{"formula": "Pd2GeSi", "sg": "Pmc21", "xc": "DFT (r2SCAN)", "unscreened intraband plasma energy [eV]": 5.22, "minimum unscreened ħω_p over polarizations [eV]": 4.73, "lowest-energy plasmon [eV]": 18.40, "solar absorptance of an opaque sample [%]": 43, "visible light transmission (VLT) through a 10 nm film [%]": 22, "hyperbolic bandwidth [eV]": 0.00}